{"formula": "amorphous Si2N2O", "case": "one Ar atom", "xc": "rev-vdW-DF2 on r²SCAN+rVV10 geometries", "remark": "not checked against measurements; a learned potential made the glass; in some cells counted from a lower form of the glass", "median over 5 cells of the minimum solution energy (relative to the free gas, negative if bound) [eV]": 0.35}
{"formula": "melt-quenched amorphous InGaZnO4 (quench rate 270 K/ps)", "case": "In atom (bonded to 5 O; 3.92 Å from the defect) at an O vacancy (charge +2; the missing O was bonded to 2 In and 2 Zn; nearest metals In at 2.2 Å, In at 2.4 Å, Zn at 2.7 Å, Zn at 2.9 Å and Zn at 3.1 Å)", "xc": "LAK on r²SCAN geometries", "remark": "such values missed their lab check, which had only other elements; a learned potential made the glass", "¹¹⁵In quadrupole coupling C_Q (eQV_zz/h) [MHz]": 219}
{"formula": "bond scission of adsorbed Ta(CH3O)5 that gives Ta(CH3O)4* and CH3O* on the Al-terminated (110) surface of Al3Ta", "xc": "rev-vdW-DF2", "remark": "this method missed its lab check; no saddle, as the path falls straight to the products", "barrier along the proposed path, relative to the adsorbed reactant [eV]": 0.41, "highest energy on the proposed pathway, relative to the vapor-phase reactant [eV]": -2.99}
{"formula": "bare Si(100) surface with buckled (asymmetric) dimers ordered p(2×2)", "case": "reaction Ti(NMe2)4 → Ti(NMe2)3* + NMe2* (dissociative adsorption), 1.18 nm² supercell", "xc": "r²SCAN+rVV10", "d(Ti-Si) of the new bond, product [Å]": 2.56, "d(N-Si) of the new bond, product [Å]": 1.74}
{"formula": "stack of α-In2Se3 (fourfold side down), α-In2Se3 (fourfold side up) and α-In2Se3 (fourfold side down) (bottom to top) in AbBcA BcAaB AbBcA stacking", "case": "stacking notation starts at the bottom, capitals mark anions", "xc": "LDA", "remark": "not checked against measurements; the LDA lacks long-range dispersion", "interlayer binding energy per unit area per interface [meV Å⁻²]": 11.02}
{"formula": "reaction SiFI(g) + e⁻ → SiI(g) + F⁻(g)", "xc": "CCSD(T)//ωB97X-D3(BJ)", "remark": "not checked against measurements", "thermochemical threshold Eth(0 K) [eV]": 2.77}
{"formula": "Al(CH3)Cl2/Ru(0001) adsorption system", "xc": "rev-vdW-DF2", "remark": "a bond is so stretched that an adsorbate may be little more than its pieces; some starts fell apart, so it may be short-lived", "change in zero-point energy upon adsorption [eV]": 0, "net atoms-in-molecules (AIM) charge of the adsorbate [e]": 0.11, "ΔΦ_ads at an area of 1.02 nm² per adsorbate [eV]": -0.45, "highest adsorbate normal-mode frequency (harmonic approximation) [1/cm]": 3028}
{"formula": "diamond-cubic Ge", "sg": "#227", "case": "substitutional In atom (In_{Ge}), expt. lattice, Q = -1", "xc": "r2SCAN", "average net Bader charge of 4 germanium atoms at a distance of 2.6 Å from the defect centre [e]": -0.12, "average net Bader charge of 11 germanium atoms at a distance of 4.0 Å from the defect centre [e]": 0.00}
{"formula": "GaN", "sg": "#186", "case": "inversion boundary (IDB* model) with (11-20) boundary plane, repeat distance 30 Å", "xc": "TASK on r²SCAN geometries", "remark": "not checked against measurements; a shift away from the gap comes only from the repetition", "calculated band gap reduction [eV]": -0.003, "valence band edge shift with respect to the perfect crystal [eV]": 0.017, "conduction band offset relative to the perfect crystal (positive upward) [eV]": 0.020}
{"formula": "NH2- and NH-covered beta-phase Si3N4(0001) (6.0 and 6.0 per nm², respectively)", "case": "surface N atom (bonded to 2 H and Si, and to Al of the adsorbate; donating 2 H bonds to N; 0.1 Å below the adsorbate-free surface's top heavy atom) beside intact adsorbed AlCl3, adsorption density 0.67 nm⁻²", "xc": "r²SCAN+rVV10", "distance from N to its nearest bonded H neighbour [Å]": 1.03, "distance from N to its farthest bonded H neighbor [Å]": 1.04, "nitrogen–silicon bond length [Å]": 1.80, "d(N–Al_ads) [Å]": 1.92, "shortest donated H···N hydrogen-bond length [Å]": 1.83}
{"formula": "a-InGaZnO (In:Ga:Zn = 1:1:2)", "case": "Zn atom (bonded to 4 O; 2.38 Å from the defect) at interstitial H (charge -1; as a hydroxyl; nearest metals Ga at 2.3 Å, Zn at 2.4 Å, Zn at 2.5 Å, Zn at 2.5 Å and In at 3.1 Å)", "xc": "HSE06 on r²SCAN geometries", "remark": "such values missed their lab check; a learned potential made the glass; it may ionize in a larger cell; metals trap two of the electrons, and in HSE06 such forms are almost never as stable as charge +1", "QCC C_Q for Zn-67 [MHz]": -19.2}
{"formula": "HfF4(-111) slab", "case": "ligand transfer F* + Hhfac → hfac* + HF, which hands hfac to a top Hf atom (originally bonded to 6 F), 1.78 nm² supercell", "xc": "rev-vdW-DF2//r²SCAN+rVV10", "remark": "r2SCAN+rVV10 missed its lab check on barriers", "barrier height measured from the adsorbed state [eV]": 0.66, "ETS − E_separated reactants [eV]": -0.13, "energy barrier of the back reaction from the adsorbed products [eV]": 0.67, "max_(i<j) (Ej − Ei) along the reaction path, including desorption [eV]": 0.66}